When a B substitutional on Si next to a N substitutional on C in 4H-silicon carbide (4H polytype, charge 0, C3v symmetry, atom: the defect's B, with 3 C as neighbours) is calculated with DFT (r2SCAN), the on-site force constant (stiffest axis, with all other atoms held) is 21.9 eV/Å², the on-site force constant (middle axis, with all other atoms held) is 21.5 eV/Å² and the on-site force constant (softest axis, with all other atoms held) is 10.6 eV/Å².

We ran DFT (r2SCAN) on an interstitial H atom next to an interstitial H atom in diamond-cubic germanium (at the measured lattice, charge 0, Cs symmetry, atom: the other of the defect's two H, with 1 H as neighbours) (remark: the cell may be too small) and found that its on-site force constant (stiffest axis, with all other atoms held) is 31.2 eV/Å², its on-site force constant (middle axis, with all other atoms held) is 1.19 eV/Å², its on-site force constant (softest axis, with all other atoms held) is 0.73 eV/Å² and its harmonic zero-point energy with H less that with D is 56 meV.

We ran DFT (r2SCAN) on an Al substitutional on Zn next to interstitial O in IGZO (InGaZnO4) (P2/m, no. 10) (Ga and Zn ordered in rows, charge +1, C1 symmetry, atom: the defect's Al, with 5 O as neighbours) and found that its on-site force constant (stiffest axis, with all other atoms held) is 23.6 eV/Å², its on-site force constant (middle axis, with all other atoms held) is 22.5 eV/Å² and its on-site force constant (softest axis, with all other atoms held) is 20.9 eV/Å².

When F on O's site next to N on O's site in bixbyite In2O3 (Ia-3) (charge 0, C1 symmetry, atom: the defect's N, with 4 In as neighbours) is calculated with DFT (r2SCAN), the on-site force constant (stiffest axis, with all other atoms held) is 21.1 eV/Å², the on-site force constant (middle axis, with all other atoms held) is 15.8 eV/Å² and the on-site force constant (softest axis, with all other atoms held) is 12.7 eV/Å².

We ran DFT (r2SCAN) on a B substitutional on As in ZB gallium arsenide (charge 0, C3v symmetry, atom: the defect's B, with 3 Ga as neighbours) and found that its on-site force constant (stiffest axis, with all other atoms held) is 14.0 eV/Å², its on-site force constant (middle axis, with all other atoms held) is 14.0 eV/Å² and its on-site force constant (softest axis, with all other atoms held) is 3.96 eV/Å².

When a C substitutional on O in m-hafnium oxide (charge +3, at a 3-fold site of O, C1 symmetry, atom: the defect's C, with 2 O and 3 Hf as neighbours) is calculated with DFT (r2SCAN), the on-site force constant (stiffest axis, with all other atoms held) is 31.4 eV/Å², the on-site force constant (middle axis, with all other atoms held) is 26.6 eV/Å² and the on-site force constant (softest axis, with all other atoms held) is 10.4 eV/Å².

When B at a substitutional site next to an interstitial O atom in c-silicon (charge -1, C1 but nearly Cs symmetry, atom: the defect's B, with 4 Si as neighbours) is calculated with DFT (r2SCAN), the on-site force constant (stiffest axis, with all other atoms held) is 15.9 eV/Å², the on-site force constant (middle axis, with all other atoms held) is 14.2 eV/Å² and the on-site force constant (softest axis, with all other atoms held) is 12.2 eV/Å².

We ran DFT (r2SCAN) on a Ti substitutional on Si next to an interstitial H atom in beta-silicon nitride (charge 0, Cs symmetry, atom: the defect's H, with 1 N and 1 Ti as neighbours) and found that its on-site force constant (stiffest axis, with all other atoms held) is 38.0 eV/Å², its on-site force constant (middle axis, with all other atoms held) is 4.20 eV/Å², its on-site force constant (softest axis, with all other atoms held) is 3.48 eV/Å² and its harmonic zero-point energy with H less that with D is 92 meV.

When a N substitutional on O next to an interstitial H atom in monoclinic zirconia (charge +2, at a 3-fold site of O, C1 symmetry, atom: the defect's N, with 1 H, 1 O and 2 Zr as neighbours) is calculated with DFT (r2SCAN), the on-site force constant (stiffest axis, with all other atoms held) is 50.2 eV/Å², the on-site force constant (middle axis, with all other atoms held) is 25.4 eV/Å² and the on-site force constant (softest axis, with all other atoms held) is 14.2 eV/Å².

When P on Si's site in HfSiO4 (I41/amd) (charge -1, Cs symmetry, atom: the defect's P, with 3 O and 1 Si as neighbours) is calculated with DFT (r2SCAN), the on-site force constant (stiffest axis, with all other atoms held) is 60.5 eV/Å², the on-site force constant (middle axis, with all other atoms held) is 38.9 eV/Å² and the on-site force constant (softest axis, with all other atoms held) is 36.4 eV/Å².

When an interstitial H atom next to an interstitial H atom in h-boron nitride (P63/mmc, no. 194) (at the measured lattice, charge 0, nearly C2h symmetry, atom: the other of the defect's two H, with 1 H as neighbours) is calculated with DFT (r2SCAN), the on-site force constant (stiffest axis, with all other atoms held) is 37.2 eV/Å², the on-site force constant (middle axis, with all other atoms held) is 2.70 eV/Å², the on-site force constant (softest axis, with all other atoms held) is 0.48 eV/Å² and the harmonic zero-point energy with H less that with D is 62 meV.

We ran DFT (r2SCAN) on an interstitial C atom in zincblende SiGe (F-43m, no. 216) (an ordered alloy, charge 0, C2v symmetry, atom: the defect's C, with 2 Si and 1 Ge as neighbours) and found that its on-site force constant (stiffest axis, with all other atoms held) is 35.4 eV/Å², its on-site force constant (middle axis, with all other atoms held) is 24.3 eV/Å² and its on-site force constant (softest axis, with all other atoms held) is 1.04 eV/Å².

When a N substitutional on O next to a vacant Al site in θ-alumina (charge +3, at a 3-fold site of O, Cs symmetry, atom: the defect's N, with 3 O as neighbours) is calculated with DFT (r2SCAN), the on-site force constant (stiffest axis, with all other atoms held) is 49.5 eV/Å², the on-site force constant (middle axis, with all other atoms held) is 41.6 eV/Å² and the on-site force constant (softest axis, with all other atoms held) is 17.5 eV/Å².

When a vacant O site next to an interstitial H atom in monoclinic gallium oxide (charge +1, at a 3-fold site of O, Cs symmetry, atom: the defect's H, with 1 Ga as neighbours) is calculated with DFT (r2SCAN) (remark: the H fills the vacancy), the on-site force constant (stiffest axis, with all other atoms held) is 9.90 eV/Å², the on-site force constant (middle axis, with all other atoms held) is 2.01 eV/Å², the on-site force constant (softest axis, with all other atoms held) is 1.89 eV/Å² and the harmonic zero-point energy with H less that with D is 55 meV.

We ran DFT (r2SCAN) on Si on Hf's site next to interstitial O in HfZrO4 (Pc) (polar orthorhombic phase, Hf and Zr in alternate (001) planes, charge 0, C1 symmetry, atom: the defect's O, with 1 O, 1 Si and 1 Zr as neighbours) (remark: the structure may be metastable in r2SCAN) and found that its on-site force constant (stiffest axis, with all other atoms held) is 37.1 eV/Å², its on-site force constant (middle axis, with all other atoms held) is 17.2 eV/Å² and its on-site force constant (softest axis, with all other atoms held) is 4.52 eV/Å².

When an Al substitutional on Si in sinoite (disilicon dinitride oxide) (charge -1, C1 symmetry, atom: the defect's Al, with 1 O and 3 N as neighbours) is calculated with DFT (r2SCAN), the on-site force constant (stiffest axis, with all other atoms held) is 32.3 eV/Å², the on-site force constant (middle axis, with all other atoms held) is 27.2 eV/Å² and the on-site force constant (softest axis, with all other atoms held) is 25.1 eV/Å².